DFT results

Task: estimate the GGA-PBEsol result for a neutral Mg-on-Zn antisite in MgZnSi2N4 in P21 (32-atom cell, from the pure elements).
Answer: formation energy E_f -1.54 eV

Q: What does GGA-PBEsol give for a neutral Ga-on-In antisite in InGaN2 in R3m (28-atom cell, from the pure elements)?
A: The formation energy E_f is -1.39 eV.

Q: What does rSCAN give for neutral Si on the Ge site in GeSi3 in P3m1 (36-atom supercell, Ge-rich conditions) (remark: doubtful: it includes the strain energy of another functional's geometry)?
A: The formation energy E_f is -0.11 eV.

Q: What does SevenNet-0+D3(BJ) (machine-learned potential) give for a neutral missing O atom (4-fold site) in M-yttrium orthoniobate (pure-element reservoirs, 24-atom supercell)?
A: The formation energy E_f is 6.21 eV.

Q: What does GGA-PBEsol give for a neutral missing As atom in CuPt-ordered Ga2PAs (pure-element reservoirs, 28-atom supercell)?
A: The formation energy E_f is 3.05 eV.

Q: What does GGA-PBEsol give for a neutral native O interstitial in cubic perovskite strontium metasilicate (pure-element reservoirs, 40-atom supercell)?
A: The formation energy E_f is 3.03 eV.

Task: estimate the PET-OMAD-S (machine-learned potential) result for neutral Al on the Cd site in Ti4CdAlC2 in P-6m2 (pure-element reservoirs, 32-atom supercell).
Answer: formation energy E_f -0.39 eV

Task: estimate the r²SCAN result for a neutral missing Cd atom in PbCdSeTe in R3m (pure-element reservoirs, 28-atom supercell) (remark: doubtful).
Answer: formation energy E_f 1.87 eV

Q: What does PET-MAD-S 1.6 (machine-learned potential) give for a neutral Ta vacancy in TaNbC in P3m1 (27-atom cell, from the pure elements)?
A: The formation energy E_f is 4.75 eV.

Task: estimate the r²SCAN result for a neutral missing P atom in MoPO5 in P4/n (pure-element reservoirs, 28-atom supercell) (remark: doubtful).
Answer: formation energy E_f 7.05 eV

Task: estimate the r²SCAN result for a neutral missing Ni atom in HfCoNiSi2 in I-4m2 (pure-element reservoirs, 25-atom supercell) (remark: doubtful: it includes the strain energy of another functional's geometry).
Answer: formation energy E_f 1.60 eV

Task: estimate the GGA-PBEsol result for a neutral missing Se atom in a sheet of Zr3S4Se2 (pure-element reservoirs, 27-atom supercell) (remark: doubtful).
Answer: formation energy E_f 2.52 eV

Task: estimate the LDA result for a neutral Ge vacancy (6-fold site) in SnGe2N4 in Imma (28-atom cell, from the pure elements) (remark: doubtful: it includes the strain energy of another functional's geometry).
Answer: formation energy E_f 6.96 eV

Q: What does LDA give for a neutral Cu interstitial in WTaS3Se in P3m1 (pure-element reservoirs, 36-atom supercell) (remark: doubtful: it includes the strain energy of another functional's geometry)?
A: The formation energy E_f is 1.11 eV.

Q: What does GGA-PBEsol give for a neutral H interstitial in rhombohedral elemental antimony in R-3m (pure-element reservoirs, 32-atom supercell)?
A: The formation energy E_f is 0.97 eV.

Q: What does PET-OMat-S (machine-learned potential) give for a neutral S-on-Sb antisite in Tl3SbS3 in R3m (28-atom cell, from the pure elements)?
A: The formation energy E_f is 1.59 eV.